First-principles data

crystal  symmetry  system  theory  remark  result
low quartz (SiO2)  -  Cr_Si, net magnetization 3 μB (q = -1), 4 μB (q = -2), metastable geometry for q = -2  HISS  -  offset ΔQ of the potential energy curve minima for charge states -1 and -2 3.28 amu^½ Å; maximum ionic displacement between the -1 and -2 charge states 0.35 angstrom
beta-Si3N4  -  As_N, N site, CN = 3 (Si), d_avg = 1.73 Å, M = 0 μB (q = +2), 1 μB (q = +1)  DD-r2SCAN  one charge is never the lowest (negative U)  offset ΔQ of the potential energy curve minima for charge states +2 and +1 4.38 amu^½ Å; maximum ionic displacement between the +2 and +1 charge states 0.46 angstrom
m-HfO2  -  H_i–Al_Hf pair, net magnetization 1 μB (q = -1), 0 μB (q = -2), metastable geometry for q = -1  DD-r2SCAN  one charge is never the lowest (negative U); it has rearranged away from the named sites  offset ΔQ of the potential energy curve minima for charge states -1 and -2 3.71 amu^½ Å; maximum ionic displacement between the -1 and -2 charge states 0.69 angstrom
wurtzite GaN  -  Ta_Ga, total magnetic moment 0 μB for q = +2 and 1 μB for q = +1  DFT-r2SCAN  one charge would lose its carrier to a band  offset ΔQ of the potential energy curve minima for charge states +2 and +1 1.65 amu^½ Å; maximum ionic displacement between the +2 and +1 charge states 0.09 angstrom
4H-SiC  P63mc  Ti on Si's site next to a vacancy of C, on the hexagonal site of C and the quasi-cubic site of Si, net spin 1 μB at charge -1 and 0 μB at charge -2  DFT-r2SCAN  -  offset ΔQ of the potential energy curve minima for charge states -1 and -2 1.08 amu^½ Å; maximum ionic displacement between the -1 and -2 charge states 0.10 angstrom
monoclinic ZrO2  P21/c  Si on Zr's site, net spin 1 μB at charge +1 and 0 μB at charge 0, in a metastable form at charge +1  DFT-HSE06  -  offset ΔQ of the potential energy curve minima for charge states +1 and 0 2.58 amu^½ Å; maximum ionic displacement between the +1 and 0 charge states 0.20 angstrom
alpha-Al2O3  R-3c, no. 167  Ir_i, net magnetization 0 μB (q = +3), 1 μB (q = +2), metastable geometry for q = +2  HISS  the same atoms are lower as another defect  offset ΔQ of the potential energy curve minima for charge states +3 and +2 2.00 amu^½ Å; maximum ionic displacement between the +3 and +2 charge states 0.23 angstrom
ZnGaInO4  P2/m, no. 10  Au_Ga, ordered cations, spin moment of 0 μB in the 0 charge state and 1 μB in the -1 charge state  DFT-r2SCAN  -  offset ΔQ of the potential energy curve minima for charge states 0 and -1 5.62 amu^½ Å; maximum ionic displacement between the 0 and -1 charge states 0.32 angstrom
β-Ga2O3  -  W_Ga, Ga site, CN = 6 (O), d_avg = 2.00 Å, M = 2 μB (q = +1), 3 μB (q = 0)  DFT-HSE06  -  offset ΔQ of the potential energy curve minima for charge states +1 and 0 1.51 amu^½ Å; maximum ionic displacement between the +1 and 0 charge states 0.11 angstrom
Ge dangling bond backed by two O and one Ge near the GeO2/Ge(001) interface (model 2)  -  distance from interface 1 into the amorphous GeO2: 1.2 Å  DFT-HSE06  one site in one model; this method missed its lab check; includes rebonding  total mass-weighted displacement, +1/-1 20.0 amu^½ Å
Si-I  -  Ir_i, total magnetic moment 1 μB for q = 0 and 0 μB for q = -1  DD-r2SCAN  -  offset ΔQ of the potential energy curve minima for charge states 0 and -1 3.90 amu^½ Å; maximum ionic displacement between the 0 and -1 charge states 0.25 angstrom
an O vacancy near the interface of amorphous Al2O3 on β-Ga2O3(-201)  -  1.9 Å into the amorphous Al2O3 from interface 2, at a site bonded to 3 Al  DFT-HSE06  one site in one model; one charge is only metastable; a lower structure may be missing; this method missed its lab check; includes rebonding  total mass-weighted displacement, +2/0 12.1 amu^½ Å